First-principles data

r2SCAN+D3(BJ) gives Pt4S2Se3Te3 in P3m1 an a-axis lattice constant of 3.805 Å, a unit-cell parameter c of 20.77 Å, a ρ of 9.334 g/cc and an average nearest-neighbour interatomic distance of 2.549 Å.
PBEsol predicts that TaSiCSn in Cm (at 0.5 GPa) has an a-axis lattice constant of 24.24 Å, a b of 3.080 Å, a unit-cell parameter c of 5.394 Å, a ρ of 8.568 g/cc, an average nearest-neighbour interatomic distance of 2.159 Å and an avg. 1NN shell distance (Ta site) of 2.865 Å.
PBE+D3(BJ) predicts that the lead tin arsenide PbSnAs₂ in R3m, No. 160 has an a-axis lattice constant of 4.167 Å, a unit-cell parameter c of 26.80 Å, a ρ of 5.880 g/cc and an average nearest-neighbour interatomic distance of 2.664 Å.
r2SCAN predicts that V₇WCN₅ in Amm2, No. 38 has an a-axis lattice constant of 5.836 Å, a b of 5.801 Å, a unit-cell parameter c of 8.157 Å, a ρ of 7.486 g/cc, an average nearest-neighbour interatomic distance of 2.011 Å and a minimum first-shell distance around C of 1.878 Å.
PBEsol gives Ni3Ag2CuSn2 in Pm (+1.5% biaxial strain in the (010) plane) an a-axis lattice constant of 5.408 Å, a b of 4.230 Å, a unit-cell parameter c of 5.481 Å, a ρ of 9.786 g/cc, an average nearest-neighbour interatomic distance of 2.575 Å and a minimum first-shell distance around Cu of 2.594 Å.
PBE gives MnNi3 in P4/mmm (+1.6% uniaxial strain along [001]) an a-axis lattice constant of 2.498 Å, a unit-cell parameter c of 7.198 Å, a ρ of 8.538 g/cc, an average nearest-neighbour interatomic distance of 2.498 Å, a minimum first-shell distance around Ni of 2.498 Å and a maximum first-shell Ni–neighbour separation r_max of 2.531 Å.
PBE gives InAs (indium monoarsenide) in Pa3̄, No. 205 an a-axis lattice constant of 7.542 Å, a ρ of 5.875 g/cc and an average nearest-neighbour interatomic distance of 2.647 Å. Experimentally, InAs (F-43m) has a density of 5.66 g/cm³ (300 K).
PBEsol predicts that the rubidium lanthanum tin oxide RbLaSn₂O₆ in P4/mmm, No. 123 has an a-axis lattice constant of 4.072 Å, a unit-cell parameter c of 8.197 Å, a ρ of 6.817 g/cc and an average nearest-neighbour interatomic distance of 2.196 Å.